Calculated properties

Task: estimate the PBEsol + Boltzmann transport result for ReAl$_6$ (Cmcm, #63) (remark: the same calculation in r2SCAN missed its lab check).
Answer: electrical resistivity due to phonon scattering at 673 K, current along a 189 μΩ cm, phonon-limited electrical resistivity along b at 673 K 89.7 μΩ cm, c-axis phonon-limited resistivity at 673 K 97.5 μΩ cm and direction-averaged phonon-limited resistivity at 673 K 112 μΩ cm

Task: estimate the r2SCAN with semicore states result for a Zn atom (bonded to 4 O at 1.89 to 2.08 Å) in amorphous InGaZnO4 (defect-free, quenched sample 8) (remark: such values missed their lab check; a learned potential made the glass).
Answer: ⁶⁷Zn quadrupolar coupling constant C_Q 21.7 MHz

Q: What does LAK give for Cu$_2$HfP$_2$ (P-3m1, #164) (cell and coordinates from the r²SCAN meta-GGA)?
A: The areal ballistic conductance for transport normal to the (0001) plane is 0.167 ×10¹⁵ S/m², the areal ballistic conductance for transport normal to the (10-10) plane is 0.131 ×10¹⁵ S/m², the areal ballistic conductance for transport normal to the (11-20) plane is 0.127 ×10¹⁵ S/m² and the areal ballistic conductance for transport normal to the (10-11) plane is 0.138 ×10¹⁵ S/m².

Q: What does transition-state theory with Eckart tunneling on PW6B95-D3(BJ)//ωB97X-D3(BJ) give for TiCl$_4$ + CH$_3$ → TiCl$_3$ + CH$_3$Cl (abstraction, gas phase) (remark: not checked against measurements)?
A: The common logarithm of the high-pressure limiting rate coefficient in cm³ molecule⁻¹ s⁻¹ at 100 °C is -15.5, the common logarithm of the high-pressure limiting rate coefficient in cm³ molecule⁻¹ s⁻¹ at 200 °C is -14.6, the common logarithm of the high-pressure limiting rate coefficient in cm³ molecule⁻¹ s⁻¹ at 300 °C is -14.0 and the common logarithm of the high-pressure limiting rate coefficient in cm³ molecule⁻¹ s⁻¹ at 400 °C is -13.6.

Q: What does PBEsol (partly with r2SCAN force constants) + T-matrix and Boltzmann transport give for Sc on In's site in bixbyite In2O3 (Ia-3) (C2-symmetric In site, neutral) (remark: the same calculation in r2SCAN missed its lab check)?
A: The critical defect concentration for a 10% drop in κ$_L$ at room temperature is 3.8e+20 per cm³.

Task: estimate the LDA on r2SCAN+rVV10 geometries result for a free-standing (-111) film of 8 cation layers cut from monoclinic (P21/c) Hf0.5Zr0.5O2 (Hf and Zr in alternate planes, with 4 H2O taken up on each face per 44 Å² cell) (remark: the same calculation in r2SCAN+rVV10 missed its lab check).
Answer: surface energy per unit area (mean of both faces, relative to the crystal and free H2O at 0 K) -0.8 J m-2 and adsorption energy per H$_2$O relative to the bare film (negative if favorable) -1.492 eV

Q: What does RPBE on rescaled rev-vdW-DF2 geometries give for a single zinc solute atom on a substitutional site 4.4 Å below the (110) surface of molybdenum (remark: the same calculation in rev-vdW-DF2 missed its lab check on pure metals)?
A: The energy to replace one molybdenum atom with zinc using the elemental solids as reservoirs is 0.54 eV.

Q: What does r2SCAN-D4//ωB97X-D3(BJ) give for the gas-phase dissociative electron attachment e⁻ + MoCpCl(CO)3 → MoCp(CO)3⁻ + Cl (remark: not checked against measurements)?
A: The thermochemical threshold E$_{th}$(0 K) is 0.49 eV.

Task: estimate the scalar-relativistic LDA result for an isolated N⁰–Co⁰ atom pair (spin-polarized (unrestricted), lowest state found) (remark: unlike r2SCAN's).
Answer: number of spin-up minus spin-down electrons with the atoms 0.6 Å apart 0.00, number of spin-up minus spin-down electrons with the atoms 0.7 Å apart 0.00, number of spin-up minus spin-down electrons with the atoms 0.8 Å apart 0.00, number of spin-up minus spin-down electrons with the atoms 0.9 Å apart 0.00, number of spin-up minus spin-down electrons with the atoms 1 Å apart 0.00 and number of spin-up minus spin-down electrons with the atoms 1.1 Å apart 0.00

Q: What does r2SCAN+rVV10 give for a surface Ru atom (bonded to 9 Ru, and to O and C of the adsorbate; 1.2 Å below the adsorbate-free surface's top heavy atom; one of 2 alike) beside reacted RuCpEt(CO)2 (split into C7H5O2Ru (on Ru) and C2H5 (on Ru)) on (2×2)-O_hcp/Ru(0001) at θ_O = 0.25 (0.99 nm⁻² coverage) (remark: other products may be lower)?
A: The min. Ru-Ru bond distance is 2.56 Å, the longest Ru–Ru bond length is 2.75 Å, the bond length between surface Ru and adsorbate O is 2.16 Å and the bond length between surface Ru and adsorbate C is 2.24 Å.

Task: estimate the transition-state theory on r2SCAN+rVV10 result for Mo(CO)6 adsorbed on a full inhibitor layer of butyltrihydroxysilane (bound by Si(nBu)(OH)3 + H* → SiC4H11O2* + H2O; 2.8 per nm²), less one molecule per cell, on a-SiO$_2$ (4.1 OH/nm²) (in-plane cell area 1.45 nm², pressure of the gas 10 Pa) (remark: not checked against measurements; one patch of a glass that a learned potential made; the slab has a lower form; with estimated vibrations).
Answer: log10(equilibrium coverage) of the molecularly adsorbed species at 250 °C, as a fraction of sites and with reactions neglected -5.7

Q: What does ωB97M-V//PBE0-D3(BJ) give for the gas-phase reaction HfCl3(OtBu) → HfCl3(OH) + Me2C=CH2 (remark: not checked against measurements)?
A: The one-step enthalpic barrier at 298 K is 205.9 kJ/mol, the one-step Gibbs energy of the transition state relative to the reactants at 298 K and 1 bar is 201 kJ/mol, the one-step Gibbs energy of the transition state relative to the reactants at 500 K and 1 bar is 198 kJ/mol and the one-step Gibbs energy of the transition state relative to the reactants at 700 K and 1 bar is 195 kJ/mol.

Task: estimate the RPBE//rev-vdW-DF2 result for HI adsorbed on the N termination of epsilon-TaN(10-11) (remark: the same calculation in rev-vdW-DF2 missed its lab check on binding energies; some starts fell apart, so it may be short-lived).
Answer: ΔG of adsorption at 200 °C and a pressure of 10 Pa, harmonic adsorbate model 0.57 eV, ΔG of adsorption at 300 °C and a pressure of 10 Pa, harmonic adsorbate model 0.79 eV and ΔG of adsorption at 400 °C and a pressure of 10 Pa, harmonic adsorbate model 1.02 eV

Q: What does HSE06 give for one excess H2O in molecular or dissociated (2 OH) form in a-InGaZnO (In/Ga/Zn = 3/2/1) (at a site beside a void where it rests at charge 0 as two hydroxyls, with O bonded to Ga at 1.85 Å, In at 2.07 Å, and O bonded to Ga at 1.98 Å, In at 2.22 Å, In at 2.53 Å) (remark: a learned potential made the glass; not checked against measurements, and a related check on crystals missed; one site in one model)?
A: The reaction energy for dissociation of the molecule into two hydroxyls is -0.60 eV.

Q: What does r2SCAN on r2SCAN+rVV10 geometries give for the adsorbed product of the step N-H* + GaMe3 → N-GaMe2* + CH4 on β-Si3N4(0001) with 6.0 NH2 and 6.0 NH per nm² (coverage 0.67 per nm²) (remark: the product may have lower forms)?
A: The ΔVL on adsorption with respect to the adsorbate-free substrate is 0.11 eV.

Task: estimate the r2SCAN+rVV10 + transition-state theory with a kT/h prefactor result for a Ge2O≡Si• center near the interface of HfO$_2$/SiO$_2$ with Si$_{0.75}$Ge$_{0.25}$(001) coherently strained to Si (0.4 Å into the Si0.75Ge0.25 from interface 4, the lower (001) face of Si0.75Ge0.25 against SiO2, total charge 0, reaction: Si-H + H2O → Si-OH + H2) (remark: one path at one site in one model; not checked against measurements).
Answer: lg(k$_f$/s⁻¹), ZPE-corrected, at 125 °C -16.1 and lg(k$_f$/s⁻¹), ZPE-corrected, at 400 °C -4.0